DFT-r2SCAN run on HfTaO3N (P21) finished: ΔHf = -2.88 eV per atom
DFT-r2SCAN run on lanthanum palladium phosphide (LaPdP) (P63/mmc, #194) finished: ρ = 7.24 g/cm3, energy relative to the most stable decomposition products = -81 meV per atom, E_coh = 5.25 eV per atom, total DOS at the Fermi energy = 0.16 per eV per atom
DFT-r2SCAN run on barium vanadium tungsten oxide (Ba6V2W2O17) (P63/mmc, #194) finished: ΔHf = -3.03 eV per atom
DFT-HSE06 run on orthorhombic lithium indium diselenide finished: theoretical Eg^dir = 2.66 eV; vs measured: band gap = 2.86 eV